Simulation summary

Calculations on Ba₄InI₂Br (P2/m, no. 10) with r2SCAN+rVV10 yield an unscreened Drude plasma energy of 1.87 eV, a minimum principal-axis bare plasma energy ħω_p,min of 1.76 eV, an energy of the lowest-lying plasmon of 10.06 eV, a solar absorptance at zero transmittance of 66 %, a T_lum (film thickness 10 nm) of 64 % and a width of the hyperbolic region of 0.00 eV. With DFT (r2SCAN), we obtain for Ta₂Rh₃Ir₃ (Pmmm, no. 47) an unscreened Drude plasma energy of 5.32 eV, a minimum principal-axis bare plasma energy ħω_p,min of 4.93 eV, a solar absorptance at zero transmittance of 41 %, a T_lum (film thickness 10 nm) of 10 %, a width of the hyperbolic region of 0.00 eV and a mean interband ε″ (800–2500 nm) of 27. Calculations on HfCu₆Zn₆ (Immm, no. 71) with DFT (r2SCAN) yield an unscreened Drude plasma energy of 4.70 eV, a minimum principal-axis bare plasma energy ħω_p,min of 4.38 eV, an energy of the lowest-lying plasmon of 13.69 eV, a plasmonic FOM (−Re ε/Im ε) at 633 nm of 1.0, a solar absorptance at zero transmittance of 27 % and a T_lum (film thickness 10 nm) of 31 %. Calculations on Zr₄RhSi (I422, no. 97) with DFT (r2SCAN) yield an unscreened Drude plasma energy of 2.72 eV, a minimum principal-axis bare plasma energy ħω_p,min of 1.87 eV, an energy of the lowest-lying plasmon of 17.30 eV, a plasmonic FOM (−Re ε/Im ε) at 633 nm of 0.45, a solar absorptance at zero transmittance of 37 % and a T_lum (film thickness 10 nm) of 26 %. Calculations on Ti₂Mo₅ (R3̄m, no. 166) with DFT (r2SCAN) yield an unscreened Drude plasma energy of 5.40 eV, a minimum principal-axis bare plasma energy ħω_p,min of 5.26 eV, an energy of the lowest-lying plasmon of 11.08 eV, a plasmonic FOM (−Re ε/Im ε) at 633 nm of 0.16, a solar absorptance at zero transmittance of 33 % and a T_lum (film thickness 10 nm) of 14 %. With DFT (r2SCAN), we obtain for MgVB₄ (P6/mmm, no. 191) an unscreened Drude plasma energy of 3.95 eV, an energy of the lowest-lying plasmon of 7.40 eV, a solar absorptance at zero transmittance of 50 %, a T_lum (film thickness 10 nm) of 37 % and a mean interband ε″ (800–2500 nm) of 21. Calculations on Au2PtAl (P4mm) with DFT (r2SCAN) yield an unscreened Drude plasma energy of 7.01 eV, a minimum principal-axis bare plasma energy ħω_p,min of 6.57 eV, a plasmonic FOM (−Re ε/Im ε) at 633 nm of 1.4, a solar absorptance at zero transmittance of 27 %, a T_lum (film thickness 10 nm) of 38 % and a width of the hyperbolic region of 0.00 eV. Calculations on Mg₄Pd₂Ga₃ (C2/m, no. 12) with DFT (r2SCAN) yield an unscreened Drude plasma energy of 5.25 eV, a minimum principal-axis bare plasma energy ħω_p,min of 4.42 eV, an energy of the lowest-lying plasmon of 13.77 eV, a plasmonic FOM (−Re ε/Im ε) at 633 nm of 0.71, a solar absorptance at zero transmittance of 31 % and a T_lum (film thickness 10 nm) of 26 %.